DFT results

Crystal & Space group & System & Functional & Remark & Result \\
\hline
m-hafnium oxide & - & Sc$_\text{Hf}$-La$_\text{Hf}$ pair, charge -1, spin 1/2, about C1 symmetry, nucleus: O with 1 O at 2.11 Å, 3 Hf at 2.16 to 2.18 Å and 1 Sc at 2.63 Å, 2.11 Å from the atom with the most spin & r2SCAN on HSE06 geometries & this charge is never the stable one; in a test radical the isotropic part was over 25% off the all-electron value & isotropic ¹⁷O hyperfine constant A$_{iso}$ -98.8 MHz; anisotropic ¹⁷O hyperfine coupling constant b (A∥ = a + 2b) -72.1 MHz \\
HZO & No. 7 & O$_\text{i}$-W$_\text{Hf}$ pair, polar orthorhombic phase, Hf and Zr in alternate (001) planes, charge +1, spin 1/2, about C1 symmetry, nucleus: O with 1 Hf at 1.97 Å and 2 Zr at 2.01 to 2.08 Å, 2.48 Å from the atom with the most spin & HSE06 & this charge is never the stable one & isotropic ¹⁷O hyperfine constant A$_{iso}$ -2.82 MHz; anisotropic ¹⁷O hyperfine coupling constant b (A∥ = a + 2b) -2.40 MHz; C$_{Q}$(¹⁷O) 1.10 MHz; quadrupole asymmetry parameter 0.65; site spin magnetisation (Voronoi-cell integration) 0.011 electrons; N$_{p}$↑ − N$_{p}$↓ in the atom's PAW sphere 0.010 electrons \\
monoclinic zirconia & - & Ta$_\text{Zr}$-Ca$_\text{Zr}$ pair, charge -2, spin 1/2, about C1 symmetry, nucleus: O with 3 Zr at 2.10 to 2.31 Å and 1 Ta at 2.24 Å, 2.24 Å from the atom with the most spin & HSE06 & - & isotropic ¹⁷O hyperfine constant A$_{iso}$ 0.03 MHz; anisotropic ¹⁷O hyperfine coupling constant b (A∥ = a + 2b) -3.74 MHz; C$_{Q}$(¹⁷O) -1.09 MHz; quadrupole asymmetry parameter 0.75; site spin magnetisation (Voronoi-cell integration) 0.039 electrons; N$_{p}$↑ − N$_{p}$↓ in the atom's PAW sphere 0.007 electrons \\
β-gallium oxide & - & Sn$_\text{Ga}$-Li$_\text{Ga}$ pair, charge +1, spin 1, on the Ga site with 4 O at a mean 1.84 Å and the Ga site with 6 O at a mean 2.00 Å, about Cs symmetry, nucleus: O with 2 Ga at 1.89 to 2.01 Å and 1 Li at 1.93 Å, with the most spin, mean of 2 alike & HSE06 & - & isotropic ¹⁷O hyperfine constant A$_{iso}$ -29.4 MHz; anisotropic ¹⁷O hyperfine coupling constant b (A∥ = a + 2b) -63.6 MHz; C$_{Q}$(¹⁷O) -12.6 MHz; quadrupole asymmetry parameter 0.52; site spin magnetisation (Voronoi-cell integration) 0.834 electrons; site-projected net spin of s character (PAW sphere) 0.013 electrons \\
corundum (alumina) & - & Mg$_\text{Al}$-C$_\text{Al}$ pair, charge +2, spin 1, about C1 symmetry, nucleus: O with 4 Al at 1.86 to 2.03 Å, 2.5 Å from the atom with the most spin & HSE06 & - & isotropic ¹⁷O hyperfine constant A$_{iso}$ -8.31 MHz; anisotropic ¹⁷O hyperfine coupling constant b (A∥ = a + 2b) -9.15 MHz; site spin magnetisation (Voronoi-cell integration) 0.102 electrons; site-projected net spin of s character (PAW sphere) 0.003 electrons; N$_{p}$↑ − N$_{p}$↓ in the atom's PAW sphere 0.091 electrons \\
HfSiO4 & I41/amd & F on O's site next to P on Si's site, charge -1, spin 1/2, about C1 symmetry, nucleus: O with 1 Si at 1.66 Å and 2 Hf at 2.07 to 2.28 Å, 2.87 Å from the atom with the most spin & PBEsol on HSE06 geometries & this charge is never the stable one & isotropic ¹⁷O hyperfine constant A$_{iso}$ -13.5 MHz; anisotropic ¹⁷O hyperfine coupling constant b (A∥ = a + 2b) -1.79 MHz; C$_{Q}$(¹⁷O) 2.88 MHz; site spin magnetisation (Voronoi-cell integration) 0.016 electrons \\
ZrSiO4 & I41/amd & La on Zr's site next to N on O's site, charge +1, spin 1/2, about C1 symmetry, nucleus: O with 1 N at 1.37 Å, 1 Si at 1.75 Å and 1 Zr at 2.28 Å, 1.37 Å from the atom with the most spin & r2SCAN on HSE06 geometries & a lower, rearranged state exists; in a test radical the isotropic part was over 25% off the all-electron value & isotropic ¹⁷O hyperfine constant A$_{iso}$ -27.1 MHz; anisotropic ¹⁷O hyperfine coupling constant b (A∥ = a + 2b) -25.9 MHz \\
wurtzite zinc oxide & No. 186 & N$_\text{O}$-Cu$_\text{Zn}$ pair, charge -1, spin 1/2, about C3v symmetry, nucleus: O with 4 Zn at 1.95 to 2.03 Å, 4.91 Å from the atom with the most spin, mean of 3 alike & r2SCAN on HSE06 geometries & in a test radical the isotropic part was over 25% off the all-electron value & isotropic ¹⁷O hyperfine constant A$_{iso}$ -7.51 MHz; anisotropic ¹⁷O hyperfine coupling constant b (A∥ = a + 2b) -1.51 MHz \\
MgO & Fm-3m & Ga on Mg's site next to Ti on Mg's site, charge 0, spin 1/2, about C2v symmetry, nucleus: O with 5 Mg at 2.10 to 2.14 Å and 1 Ti at 2.11 Å, 2.11 Å from the atom with the most spin, mean of 2 alike & r2SCAN on HSE06 geometries & this charge is never the stable one; in a test radical the isotropic part was over 25% off the all-electron value & isotropic ¹⁷O hyperfine constant A$_{iso}$ -5.68 MHz; anisotropic ¹⁷O hyperfine coupling constant b (A∥ = a + 2b) -4.43 MHz \\
alpha-quartz SiO2 & P3221 & S on O's site next to interstitial H, charge 0, spin 1/2, about C1 symmetry, nucleus: O with 2 Si at 1.60 to 1.61 Å, 2.4 Å from the atom with the most spin & DD-PBE0 on HSE06 geometries & this charge is never the stable one & isotropic ¹⁷O hyperfine constant A$_{iso}$ -27.0 MHz; anisotropic ¹⁷O hyperfine coupling constant b (A∥ = a + 2b) -3.60 MHz; C$_{Q}$(¹⁷O) -5.71 MHz; site spin magnetisation (Voronoi-cell integration) 0.021 electrons \\